Simulation summary

| Crystal | Symmetry | System | Theory | Remark | Result |
|---|---|---|---|---|---|
| porous organosilicate glass (SiCOH) with two methyl groups to three Si (modelled as Si27C18O45H54) | - | reaction Si-O + HCl → Si-Cl + H-O of one molecule with one Si-O bond, at one 1.63 Å bond picked for a low product, with the attacked Si bonded to 3 O and 1 C, and the leaving O to 2 Si at an angle of 151° to the bond | r2SCAN+rVV10 | the glass is a bond-switching model; rough, as the saddle's unstable mode wasn't resolved | ZPE(TS) − ZPE(free gas) − ZPE(empty glass) 0.12 eV |
| the sublimation Ga2(C2H4S2)2(Me)2(s) → Ga2(C2H4S2)2(Me)2(g) (C2H4S2 has SMILES [S-]CC[S-]) | - | molecular crystal, space group P-1, 1 formula unit per primitive cell | r2SCAN+rVV10//rev-vdW-DF2 | the same calculation in rev-vdW-DF2 missed its lab check on differences between like compounds; a free molecule has an imaginary mode | sublimation energy excluding zero-point and thermal contributions 140.3 kJ mol⁻¹; ΔH_subl at T = 298 K 133.5 kJ mol⁻¹ |
| interstitial H in amorphous In-Zn oxide (In:Zn = 1:5) | - | 150-atom sample no. 6 | HSE06 (relaxed in HSE06) | a learned potential made the glass; not checked against measurements; the RPA puts such levels lower in energy | depth of the (+1/-1) level below the conduction band edge with each charge state at its most stable site and only the hydride counted at -1 -0.78 eV; energy of the conduction band minimum relative to the (+1/-1) transition level, between each charge state's most favourable site -0.75 eV |
| wurtzite BeO | P6₃mc, no. 186 | indium dopant on a beryllium site (In_Be), charge -1, defect conc. 1E20 cm-3, w/o free-carrier scattering | PBEsol (partly with r2SCAN force constants) + T-matrix and Boltzmann transport | the same calculation in r2SCAN missed its lab check on dopants that give free carriers; the defect's scattering is probably a little low; from a small supercell, whose images affect the defect strongly | 300 K lattice thermal conductivity k⊥c 105 W m⁻¹ K⁻¹; lattice contribution to the thermal conductivity in the c direction at room temperature 117 W m⁻¹ K⁻¹ |
| InZrCu₂ | Fm3̄m, no. 225 | cell and coordinates from the r²SCAN meta-GGA | LAK + Boltzmann transport with a constant mean free path | the same calculation in r2SCAN missed its lab check | ordinary RH at 295 K (low-field limit, negative if electron-like) -2.19 ×10⁻¹⁰ m³/C |
| beta-Ga2O3 | C2/m | Cu on Ga's site, on the Ga site with 6 O neighbours at a mean 2.00 Å, net spin 2 μB at charge 0 and 1 μB at charge -1 | r²SCAN | the host also self-traps holes; such energies were too low in their lab check | vertical emission energy for radiative hole capture at charge state -1 0.97 eV; E_opt (vertical), hole photoionization to the valence band from charge 0 2.68 eV |
| substrate-free Hf₀.₅Zr₀.₅O₂ film 8 cation layers thick, cut parallel to the (1̄01) plane of the monoclinic P21/c crystal | - | Hf and Zr ordered in alternating planes, 2 × (O → 2 F) per face per 35 Å² surface cell | r2SCAN+rVV10 | the same calculation in HSE06 missed its lab check; the k-mesh can miss a band edge | ionization energy (IE) from the bulk VBM to the mean vacuum level of the two faces 9.21 eV |
| cluster of 2 copper atoms on an octahedrally coordinated (1T) SnS₂ monolayer | - | adsorbed without reacting with the surface | rev-vdW-DF2 | the same calculation in r2SCAN+rVV10 missed its lab check; a much lower form may have been missed; the flat form isn't level | energy of the heaped or upright form less the flat-lying form 1.79 eV |
| amorphous multicomponent oxide with In, Ga and Zn cations in a mole ratio of 4:1:1 | - | O atom (bonded to 2 In and 1 Ga; 3.78 Å from the defect) at interstitial H (charge +1; as a hydroxyl; nearest metals In at 2.7 Å, In at 2.7 Å, In at 2.8 Å, In at 3.0 Å and In at 3.1 Å) | LAK on r2SCAN geometries | such values missed their lab check; a learned potential made the glass; the structure isn't a minimum in HSE06; includes a lasting rearrangement of the glass | ¹⁷O quadrupole coupling C_Q (eQV_zz/h) 3.64 MHz |
| AlRu | Pm3̄m, no. 221 | [011]-oriented step edge on the aluminum-terminated (100) face, vicinal (2 1̄ 1), 4.2 Å terraces, step height one layer, no reconstruction, stoichiometric, lowest-energy PBEsol edge termination at mid-range μ, minimum edge CN = 6 on Al, for Al with CN = 13 within 3.09 Å | PBEsol | - | displacement Δz from the ideal bulk site along the outward normal of the vicinal surface -0.02 angstrom; mean bond strain with respect to the bulk crystal -0.8 % |
| gaseous SiH2(OSiMe3) | - | name: dihydrido(trimethylsiloxo)silicon | binary-encounter-Bethe (BEB) theory on Hartree-Fock orbitals with an ωB97M-V threshold | not checked against measurements | peak electron-impact total ionization cross section (TICS) 16.6 Å²; electron energy E_max at peak ionization cross section 72 eV |
| reaction between HCl and Al(OH)₂(OAlF(OH)(H₂O))(H₂O) in water yielding AlFCl(OH)(H₂O) and Al(OH)₃(H₂O) | - | 1 mol dm⁻³ in pure water, undissociated forms, no explicit solvent | ωB97M-V/SMD//B3LYP-D4 | checked against only a few measurements | reaction free energy at 25 °C 1.3 kJ mol⁻¹; electronic reaction energy ΔE 12.7 kJ mol⁻¹ |
| a 2-atom Cu cluster on bare GaAs(110) | - | lowest flat-lying form | r2SCAN+rVV10 | - | closest Cu···Cu contact within the cluster 2.32 angstrom; distance to the nearest surface As atom 2.34 angstrom; total Bader charge of the cluster 0.23 e; Hirshfeld net spin population N↑ − N↓ of the cluster 0.0 μ_B; cluster/support interaction energy with the isolated cluster kept at its adsorbed geometry (positive for attraction) 3.89 eV |
| clean Si(001)-2×1 | - | reaction PH3(g) → PH2* + H* (dissociative adsorption; PH2 goes to the Si atom and H to the Sb atom) at the two atoms of one dimer (bare Si and bare Sb), 2.36 nm² cell | rev-vdW-DF2//r2SCAN+rVV10 | not checked against measurements | reaction energy relative to the separated reactants -0.53 eV |
| the gas-phase dissociative ionization e⁻ + Ru(acac) → Ru + acac⁺ (rearranged) + 2 e⁻ | - | acac: acetylacetonato | CCSD(T)//ωB97X-D3(BJ) | not checked against measurements; a ground state's spin is unsure; an atom's spin-orbit lowering may be too small | Eth (thermochemical, 0 K) 11.69 eV |
| Ta | Im3̄m, no. 229 | Ag in solid solution | optB86b-vdW on r2SCAN geometries | the same calculation in r2SCAN missed its lab check | equilibrium interstitial diffusion activation energy Q, measured from its lowest-energy site 4.79 eV |
| (O₂)_i in a-InZnO (In:Zn = 2:1) | - | - | DD-PBE0 | a learned potential made the glass; not checked against measurements, and a related check on crystals missed | σ[ε(0/-2)] across void-adjacent sites 0.23 eV; σ[ε(0/-1)] across void-adjacent sites 0.29 eV; σ[ε(-1/-2)] across void-adjacent sites 0.37 eV |
| free pair of neutral manganese and indium atoms | - | head-on impact, CM-frame energies, lowest electronic state obtained | scalar-relativistic Hartree-Fock | not checked against measurements | turning-point distance for a collision energy of 1000 eV 0.610 angstrom; turning-point distance for a collision energy of 3000 eV 0.4322 angstrom |
| a shorted capacitor of polar (Pca21) Hf0.5Zr0.5O2 (001) between W(110) electrodes | - | 8 cation planes thick, ordered alloy, at +1% biaxial strain, bcc W strained to fit the film, abrupt single-domain model, polarization counted from cubic fluorite | r2SCAN+rVV10 | this method missed its lab check; includes any change in the interface's bonding | Φn(P away from electrode) − Φn(P toward electrode) -0.31 eV; ferroelectric modulation of the electron barrier height after scaling to a thick film (polarisation away from minus towards the electrode) -0.27 eV; effective interfacial screening length -0.024 angstrom |
| a-InGaZnO₄ (cooling rate 270 K/ps) | - | In atom (neighbours O at 2.10, 2.13, 2.19, 2.26 and 2.55 Å; H at 1.78 Å; nearest metal Ga at 3.01 Å; 1.78 Å from the defect) at an O vacancy holding two H (charge 0; as two H on metals; the missing O was bonded to 2 In and 1 Ga; nearest metals Ga at 1.8 Å, In at 2.3 Å, Zn at 2.8 Å, In at 2.9 Å and Zn at 3.5 Å) | HSE06 ΔSCF on r2SCAN geometries | not checked against measurements; a learned potential made the glass; includes a lasting rearrangement of the glass | In 3d chemical shift in binding energy, referenced to the average of all In sites in the defect-free film 0.03 eV |
| Ru(0001) with a quarter monolayer of atomic oxygen adsorbed at hcp hollows in a (2×2) arrangement | - | surface Ru atom (bonded to H, O and 9 Ru; 1.1 Å below the adsorbate-free surface's top heavy atom; one of 2 alike) beside reacted BH3 (split into BH2 (on O and Ru) and H (on Ru)), coverage = 0.99/nm2 | PBEsol ΔSCF on r2SCAN+rVV10 geometries | its lab check passed, but had no case like this; other products may be lower | Ru 3d5/2 core-level binding energy relative to EF (calibrated against one experimental peak) 279.97 eV; Ru 3d5/2 relative binding energy (substrate line set to zero) -0.02 eV |
| reaction Ni(CH2CHCH2)(Cp)* + H* → Ni(Cp)* + CH3CHCH2* on Al/Ni-terminated NiAl(110) | - | - | harmonic transition-state theory on r2SCAN+rVV10//rev-vdW-DF2 | the same calculation in rev-vdW-DF2 missed its lab check on barriers; the path may rise further; only an estimate, as no saddle converged | log10 of the forward rate constant in site⁻¹ s⁻¹ at 200 °C and unit coverages 3.2; log10 of the forward rate constant in site⁻¹ s⁻¹ at 300 °C and unit coverages 4.7; log10 of the forward rate constant in site⁻¹ s⁻¹ at 400 °C and unit coverages 5.7; log10 kb (s⁻¹ per site, unit coverages) at 300 °C -7.6 |
| dissociative attachment of a free electron to MoCl₄(NH₂) (gas phase, products MoCl₃(NH₂)⁻ and Cl) | - | - | B2GP-PLYP-D3(BJ)//ωB97X-D3(BJ) | not checked against measurements | Eth (thermochemical, 0 K) 0.34 eV |
| HfO₂:Si (Pca2₁, Si on 6.25% of cation sites) | - | biaxially strained (-3%) (001) film, one Hf₃₀Si₂O₆₄ special quasi-random supercell, monodomain state, direction 1 the long axis and direction 3 the polar axis, with P measured from fluorite | r2SCAN+rVV10 | not checked against measurements; functionals disagree widely | effective thin-film piezoelectric coefficient d33,f (substrate-clamped, along the surface normal) 0.08 pm/V |
| amorphous In-Ga-Zn oxide (In:Ga:Zn = 2:1:2) | - | In atom (neighbours O at 2.07, 2.12, 2.13, 2.15 and 2.21 Å; nearest metal Ga at 3.16 Å; 6.45 Å from the defect) at an O vacancy holding one H (charge 0; as H on metal; the missing O was bonded to 1 In, 1 Ga and 1 Zn; nearest metals Ga at 1.8 Å, Zn at 1.9 Å, In at 2.7 Å, Zn at 3.0 Å and Zn at 3.3 Å) | r²SCAN | not checked against measurements; a learned potential made the glass; it may ionize in a larger cell; this method's Ga and In couplings were 30 to 70% too small in two measured radicals; the isotropic part lacks core polarization; this form is never the stable one in HSE06 | isotropic hyperfine interaction with the indium-115 nucleus 165 MHz; ¹¹⁵In HFCC (smallest-magnitude principal component) 161 MHz; intermediate-magnitude principal value of the ¹¹⁵In hyperfine tensor 161 MHz; ¹¹⁵In HFCC (largest-magnitude principal component) 174 MHz |
| Si-doped zinc-blende AlN (6.25% of cation sites) with 2.08% compensating cation vacancies | - | σ = 0, single SQS configuration, Al₄₄Si₃N₄₈ | r2SCAN+rVV10 | - | average Bader charge per Al atom 2.49 e; average Bader charge per Si atom 3.14 e; average Bader charge per N atom -2.48 e |
| the gas-phase dissociative electron attachment e⁻ + CHCl2I → CHCl2 + I⁻ | - | - | PBE0-D3(BJ)//ωB97X-D3(BJ) | not checked against measurements | Eth (thermochemical, 0 K) -1.17 eV |
| the gas-phase dissociative ionization e⁻ + V(OiPr) → V⁺ + OiPr + 2 e⁻ | - | - | ωB97M-V//ωB97X-D3(BJ) | not checked against measurements; unsure, as CCSD(T) disagrees | Eth (thermochemical, 0 K) 10.40 eV |
| amorphous Si₃N₄ with 4.3 NH₂ and 4.3 NH per 100 Å² of surface | - | methanesulfonic acid adsorbed, 1.16 nm² surface unit cell, gas-phase pressure of 10 Pa | transition-state theory on optB88-vdW//r2SCAN+rVV10 | not checked against measurements; one patch of a glass that a learned potential made; the slab has a lower form | log10 θeq of the intact molecule at 250 °C, neglecting reactions -3.0 |
| α-cristobalite SiO₂ (101) with silanol number αOH = 4.9 nm⁻² (single silanols) | - | C atom (in CF2O; bonded to 2 F and O, and to O of the surface) of reacted COF2 (turned into CHF2O2 (with OH from the slab, on Si)), coverage = 0.61/nm2 | PBEsol ΔSCF on r2SCAN+rVV10 geometries | its lab check passed, but had no case like this; other products may be lower | EB(C 1s) (adsorbate-free surface E_vac = 0, calibrated to one experimental line) 298.28 eV |
| the gas-phase dissociative electron attachment e⁻ + TeMeBr → TeMe + Br⁻ | - | - | B2GP-PLYP-D3(BJ)//ωB97X-D3(BJ) | not checked against measurements | Eth (thermochemical, 0 K) -1.11 eV |
| an O vacancy in amorphous In2O3 | - | 180-atom sample no. 4, Fermi level at the conduction band minimum, against ½O2 | DD-PBE0 | a learned potential made the glass; not checked against measurements; the highest saddle's energy is only estimated | E_f + Em (lowest formation energy, long-range migration barrier), q = +2 2.63 eV |